{"formula": "ordered ScSe0.25S0.75", "sg": "Pm-3m", "case": "neutral selenium vacancy, 32-atom supercell", "xc": "r²SCAN", "mean outward NN displacement Δr around the defect [Å]": -0.113, "largest atomic shift in the host crystal [Å]": 0.113}
{"formula": "BaAu3Si", "sg": "I4mm", "xc": "GGA-PBEsol", "electronic density of states near the Fermi level (within about 0.4 eV) [states/eV per atom]": 0.418}
{"formula": "PdMg2", "sg": "I41/amd", "case": "neutral magnesium vacancy (14-fold site), in the magnesium-rich limit, using a cell of 48 atoms", "xc": "optB88-vdW", "remark": "doubtful: it includes the strain energy of another functional's geometry", "formation energy [eV]": 1.42}
{"formula": "GaCuZr4", "sg": "P4/mcc", "xc": "r²SCAN", "heat of formation [eV atom⁻¹]": -0.31}